Calculated properties

Crystal  Symmetry  System  experimental value  Theory  Remark  Result
InAl₄P₅  Cm  -  -  DFT (PBEsol)  -  shear modulus (Hill average) 42.57 GPa; Young's modulus (Hill average) 109.0 GPa; Poisson's ratio (Hill average) 0.280; Vickers hardness (empirical estimate) 6.428 GPa
Hf₃Te₂  I4/mmm  -  -  HSE12s  -  density of states within about 0.4 eV of the Fermi level 0.426 states/eV per atom
Ba₄SrAu₅ (110)  P4/mmm  11.0 Å thick film  -  r2SCAN+rVV10  -  density of states within about 0.2 eV of the Fermi level 0.879 states/eV per atom
Sc₂O₂ClBr  Pmm2  sheet, number of layers: 2  -  SevenNet-0+D3(BJ) (machine-learned potential)  -  cleavage energy 0.23 J/m²
Pd3Se2  R32  (0001) surface, 7.8 Å film  -  PET-OMat-S (machine-learned potential)  -  surface energy 0.85 J/m²
Cs2PtP2  C2/c  As substituting for P, 1 in 12  -  DFT (PBEsol)  -  lattice constant a 6.721 Å; lattice constant b 14.83 Å; lattice constant c 6.220 Å; mean distance from the doped site to its 3 nearest neighbours 2.469 Å; change in volume per atom 0.679 %
SrN (001)  C2/m  6.6 Å thick film  -  optB88-vdW  -  density of states within about 0.2 eV of the Fermi level 0.748 states/eV per atom
FePt₂Ni  P4/mmm  -  a = 3.871, c = 3.635 Å (ferronickelplatinum)  r2SCAN meta-GGA  -  lattice constant a 3.859 Å; lattice constant c 3.635 Å
Hf₃MnN  Cmcm  -  -  DFT (PBEsol)  -  elastic Debye temperature 325.0 K
YPdNiIn  F-43m  (110) surface, 7.0 Å film  -  HSEsol+SOC  doubtful: it includes the strain energy of another functional's geometry  surface energy 1.23 J/m²
Ti₄Mn₄VFe₃Al₄  P4̄3m  -  -  r2SCAN meta-GGA  doubtful  energy of formation -0.30 eV per atom
SrCaMgP₂ (010)  Cmc2₁  8.2 Å thick film  -  HSE06 hybrid DFT  -  mean distance to the nearest neighbour 2.689 Å; distance between the film's outermost nuclei 6.140 Å; shortest distance between two atoms 2.450 Å
La₂Pd₄Pt₂Ga  C2/m  -  -  r2SCAN meta-GGA  -  density 11.25 g/cm³; mean distance to the nearest neighbour 2.634 Å; lattice constant a 9.861 Å; lattice constant b 5.748 Å; lattice constant c 6.248 Å; β of the conventional cell 104.2 °
ZrIr2In  P4/mmm  Hf substituting for Zr, 1 in 8  -  r2SCAN+SOC  doubtful: it includes the strain energy of another functional's geometry  substitution energy -0.14 eV
Ru₃RhPt₂  P3m1  neutral Rh vacancy, cell size N_atoms = 54  -  DFT (PBEsol)  -  density of states within about 0.4 eV of the Fermi level 1.067 states/eV per atom
VWGeSi₃ (110)  P4mm  4.5 Å thick film  -  r2SCAN+SOC  -  work function 4.45 eV